First-principles data

crystal  space group  case  theory  remark  result
Cu4I3Cl  P-43m  -  PBEsol  -  volume 24.1 Å³ per atom
(010) TiSiGe surface  Fdd2, No. 43  4.3 Å film  r2SCAN  -  calculated band gap 0.00 eV
six-layer hexagonal BaRuO3  -  K at the Ba position (site 1 of 2), 1 in 6  r2SCAN  -  density of states within about 0.4 eV of the Fermi level 0.647 states/eV per atom
NaLiTe  Pnma  (010) surface, 9.1 Å film  HSE06  -  calculated smallest direct gap 2.840 eV
(110) TaWSi4 surface  P4/mmm, No. 123  9.1 Å film  HSE06  -  density of states within about 0.2 eV of the Fermi level 0.455 states/eV per atom
zinc-blende Si0.5Ge0.5  F-43m, No. 216  Se at the Ge position, 1 in 27  vdW-DF2  doubtful: it includes the strain energy of another functional's geometry  substitution energy 1.45 eV
RuRhCoAl  P3m1, No. 156  -  LDA  doubtful: it includes the strain energy of another functional's geometry  formation energy -0.15 eV per atom
RhTaO4  P2/c, No. 13  -  GW (G0W0@r2SCAN)  -  calculated smallest direct gap 2.027 eV
Fe6GaGe  P-6m2  neutral Fe vacancy (site 1 of 2), 24-atom cell  PBEsol  -  mean outward shift of the defect site's first shell of neighbours -0.025 Å; largest shift of a host atom 0.049 Å
HgSe  P42/mnm, No. 136  Li at the Hg position, 1 in 16  LDA  doubtful: it includes the strain energy of another functional's geometry  substitution energy -0.95 eV
SrAl  Cmcm, No. 63  Sn at the Al position (4-fold site), 1 in 16  SCAN+rVV10  doubtful: it includes the strain energy of another functional's geometry  substitution energy -0.93 eV
Nb4Mo3Cr  P4/mmm  (110) surface, 9.0 Å film  MACE-MPA-0 (machine-learned potential)  -  surface energy 2.43 J/m²